Computed values

DFT (PBEsol) run on anatase TiO2 supercell of 8 formula units with 2 Sc and 1 Mo substituting for Ti, lowest-energy configuration found, relaxed at zero stress, space group Cm, ideal anatase axes a ≤ b, single domain, clamped, 0 K (remark: the same calculation in r2SCAN+rVV10 missed its lab check; a very soft mode makes the permittivity uncertain along one axis; functionals disagree over twofold along one direction; the cell is polar, so this may be a frozen ferroelectric's response) finished: ⟨εs⟩ = 103, static κ along the a axis = 210, static dielectric tensor component εbb = 74.2, static εr along c = 24.1
RPBE run on surface Al vacancy on C2/m CuAl(001) with Al/Cu termination, most stable ideal bulk termination, β = 125° cell setting (remark: the same calculation in r2SCAN missed its lab check on pure metals' adatoms; its lowest form is Cu vacancy plus Cu on Al's site) finished: migration energy Em for motion along [0-10] = 0.70 eV, activation energy for diffusion along [0-10] (formation + migration), stoichiometric crystal at 300 °C = 1.45 eV, transition-state energy relative to the unreconstructed defect for migration along [0-10] = 0.57 eV
scalar-relativistic r²SCAN run on isolated neutral C–Mg atom pair, spin-polarized (unrestricted), lowest state found (remark: spin-contaminated, so the true ground state's may differ) finished: difference between the numbers of majority- and minority-spin electrons at 1.4 Å = 2, difference between the numbers of majority- and minority-spin electrons at 1.5 Å = 2, difference between the numbers of majority- and minority-spin electrons at 1.6 Å = 2, difference between the numbers of majority- and minority-spin electrons at 1.8 Å = 2, difference between the numbers of majority- and minority-spin electrons at 2 Å = 2
HISS run on N DB with three Ga back bonds near the SiO2/GaN interfaces on the polar faces, 0.8 Å into the GaN from interface 2, the N face, (000-1), of GaN against SiO2, total charge 0, reaction: N• + H2 → N-H + H (remark: one path at one site in one model; the reactants have a lower arrangement; not checked against measurements) finished: ETS − EIS = 0.13 eV, reaction energy, ΔE = -0.72 eV
transition-state theory on RPBE//r²SCAN+rVV10 run on hydroxylated α-cristobalite SiO2(101) with 4.9 single silanols per nm², reaction O-H* + HfBr4 → O-HfBr3* + HBr (first ligand exchange), periodic surface cell, 1.63 nm² (remark: r2SCAN+rVV10 missed its lab check on barriers; a lower path may exist) finished: common logarithm of the barrier-crossing frequency per free site, in s⁻¹, from the gas at 1 Torr and 100 °C = -12.2, common logarithm of the barrier-crossing frequency per free site, in s⁻¹, from the gas at 1 Torr and 200 °C = -9.8, common logarithm of the barrier-crossing frequency per free site, in s⁻¹, from the gas at 1 Torr and 300 °C = -8.2, common logarithm of the barrier-crossing frequency per free site, in s⁻¹, from the gas at 1 Torr and 400 °C = -7.0
DLPNO-CCSD(T)/CBS//B3LYP-D4 plus ωB97M-V/SMD solvation run on HBr + S(GeH3)(GeH2OH) reaction yielding GeH2Br(OH) + SH(GeH3) in water, 1 M in pure H2O, no dissociation, no explicit solvent waters (remark: checked against only a few measurements) finished: Gibbs free energy of reaction at 25 °C = -36.3 kJ mol⁻¹
PBEsol + dilute-defect thermodynamics run on Al2Ti in Cmmm, No. 65, Ti_i center, in the setting with a < b (remark: not checked against measurements) finished: effective E_f of the defect in stoichiometric material at low T = 4.28 eV
ωB97M-V//ωB97X-D3(BJ) run on gaseous W(CO)2(NH3), name: amminedicarbonyltungsten (remark: not checked against measurements; spin-contaminated) finished: EA (vertical) = 0.69 eV
transition-state theory with Eckart tunneling on PW6B95-D3(BJ)//ωB97X-D3(BJ) run on the gas-phase protolysis WF6 + H2O2 → W(OOH)F5 + HF (remark: the same calculation in ωB97M-V missed its lab check on rates) finished: log10 of the high-pressure-limit rate constant (cm³ molecule⁻¹ s⁻¹) at 100 °C = -25.0, log10 of the high-pressure-limit rate constant (cm³ molecule⁻¹ s⁻¹) at 200 °C = -22.6, log10 of the high-pressure-limit rate constant (cm³ molecule⁻¹ s⁻¹) at 300 °C = -21.0, log10 of the high-pressure-limit rate constant (cm³ molecule⁻¹ s⁻¹) at 400 °C = -19.9
HSE06 ΔSCF on r²SCAN geometries run on c-boron nitride, Si_B–V_N complex, charge +2, atom: Si with 3 N at 1.74 Å, part of the defect (remark: such values missed their lab check; the frozen core may make Si's shifts 10 to 20% too large) finished: Si 2p BE shift referenced to the silicon-on-boron defect with charge +1 = 0.12 eV
RPBE run on W_3 cluster on the clean TiN(100) surface, lowest-energy isomer identified, without surface reaction (remark: the same calculation in r2SCAN+rVV10 missed its lab check) finished: energy per atom to break the cluster up completely into isolated adatoms on the surface = 1.75 eV, detachment energy of one atom to an isolated adatom = 2.42 eV, E_form per atom (vs. bulk metal) = 3.12 eV, binding energy per atom relative to free atoms (positive = bound) = 4.53 eV
rev-vdW-DF2 run on Cu(111) with H at the transition state for inward diffusion, 2.0 H atoms per nm², between the lowest-energy site up to 2.15 Å below the surface and the lowest-energy site 2.15–4.3 Å below it finished: Δz of H from the topmost clean-surface atoms (positive outward) = -2.77 Å, d_min(H–Cu) = 1.62 Å, H Bader charge = -0.22 e
HSE06 on r²SCAN geometries run on silicon carbide (SiC) in F-43m, No. 216, anti-phase boundary on the (112) plane, with a lateral rigid-body shift off the ideal structure, averaged over both inequivalent boundaries (remark: not checked against measurements; the two boundaries charge each other, so it depends on their spacing) finished: fault energy per unit area = 2731 mJ/m²
RPBE on rescaled r²SCAN geometries run on cobalt disilicide (CoSi2) in Fm-3m, No. 225, unsupported Ø 1.32 nm nanowire with [110] axial orientation, made, wire stoichiometry Co14Si27, 41 atoms in the 1D unit cell (remark: this method missed its lab check on elements' work functions) finished: work function = 4.50 eV
r2SCAN meta-GGA run on beta-Si3N4 in P63/m, As on Si's site, charge +1, atom: Si with 4 N at 1.72 to 1.76 Å, 2.9 Å from the defect finished: ground-state partial charge on silicon from Bader analysis = 3.09 e, Δq_Bader(Si) relative to the pristine bulk = 0.01 e
RPBE + transition-state theory with r²SCAN vibrations run on Al atom adsorbed on Al-terminated D022-Al3V(101), non-reconstructed surface, lowest-γ termination (remark: the same calculation in r2SCAN missed its lab check on pure metals' adatoms; this ideal face wouldn't be stable in equilibrium) finished: log10 of the defect diffusivity perpendicular to [010] in cm²/s at 300 °C = -10.6
r²SCAN+rVV10 run on hydroxylated rutile SnO2(110), with 4.7 terminal OH and 4.7 bridging OH per nm², surface O atom (bonded to H and Sn, and to Hf of the adsorbate; 0.1 Å above the adsorbate-free surface's top heavy atom) beside the adsorbed product of the step O-H* + HfCl4 → O-HfCl3* + HCl, coverage 0.78 × 10¹⁴ cm⁻² (remark: the product may have lower forms) finished: internuclear distance of the oxygen-hydrogen bond = 0.97 Å, internuclear distance of the oxygen-tin bond = 2.08 Å, bond length between surface O and adsorbate Hf = 2.15 Å
HSE06 on r²SCAN+rVV10 geometries run on wurtzite MgTe, 180° domain wall, (10-10) wall plane, IDB* polarity boundary, zigzag orientation (remark: not checked against measurements; small changes of the gap are unreliable) finished: calculated bandgap energy (of a single domain, on the supercell's k-mesh) = 3.3 eV, calculated bandgap energy (with the walls, on the supercell's k-mesh) = 3.3 eV, valence-band edge shift with respect to the single domain = 0.06 eV, CBO relative to a single domain = 0.02 eV
B3LYP-D4/C-PCM with no outer waters run on [Ni(H3SiO4)(H2O)5]⁺ in aqueous solution, octahedral, triplet, ligand bound by 1 O, protonated at O ×3; ligand, in any protonation state: silicate finished: O–H bond length of the H with the most positive partial charge = 0.971 Å, vibrational zero-point energy = 450.8 kJ mol⁻¹, nickel coordination number (CN) = 6
transition-state theory on HSE06-D3(BJ)//r²SCAN+rVV10 run on hydroxylated monoclinic ZrO2(-111) facet bearing 4.5 bridging OH groups per square nanometer, reaction O-H* + HfCpCl3 → O-Hf(C5H5)Cl2* + HCl (HfCpCl3 = trichloro(cyclopentadienyl)hafnium), 10 Pa gas pressure, 1.33 nm² cell (remark: r2SCAN+rVV10 missed its lab check on sticking probabilities; a higher saddle may lie on the way; an unconfirmed saddle; an upper limit; includes a rearrangement of the surface; with estimated vibrations) finished: log10 of the forward rate constant from the adsorbed state (s⁻¹) at 250 °C = -3.6
r²SCAN-D4//ωB97X-D3(BJ) run on the gas-phase dissociation C5Me5H → C9H13 (SMILES CC1=C(C)C(C)=C(C)[CH]1) + CH3, parent molecule: pentamethylcyclopentadiene (remark: not checked against measurements) finished: BDE(0 K) = 2.48 eV
PBEsol + harmonic transition-state theory on rescaled r²SCAN geometries and vibrations run on OsAl in Pm-3m, No. 221, B_i diffusion, P_B2H6 = P_H2 = 1 bar, hypothetical dilute solution with compound formation suppressed (remark: not checked against measurements; beyond the dilute limit, so only a formal value) finished: log10 permeability in atoms/(m·s) at 400 °C = 8.3, log10 permeability in atoms/(m·s) at 800 °C = 15.9
HSE06 on r²SCAN geometries run on amorphous 4:2:3 indium-gallium-zinc oxide, O atom (bonded to 2 In and 1 Ga; 3.24 Å from the defect) at interstitial H (charge -1; as a hydroxyl; nearest metals Zn at 2.3 Å, Zn at 2.3 Å, Zn at 2.5 Å, In at 2.7 Å and In at 3.1 Å) (remark: such values missed their lab check; a learned potential made the glass; it may ionize in a larger cell; metals trap two of the electrons, and in HSE06 such forms are almost never as stable as charge +1) finished: NQCC C_Q for ¹⁷O = 5.77 MHz
r²SCAN on r²SCAN+rVV10 geometries run on isolated slab with 6 metal-atom layers built from bulk ferroelectric Pca21 HfO2 in the (010) orientation, unpassivated film, in-plane lattice biaxially strained by +1.5%, c is the polar axis (remark: not checked against measurements) finished: total energy of the uncleaved crystal at matching strain relative to that of undeformed monoclinic bulk (space group P21/c) = 74.3 meV per cation